First-principles data

| formula | symmetry | case | functional | lowest plasmon energy ħω_p (highest-conductivity or averaged polarization) [eV] |
|---|---|---|---|---|
| Bi7Ga2O11 | Aem2 | wavelength: 555, thickness: 200 | r2SCAN, for the best-conducting or the mean polarisation | 1.04 |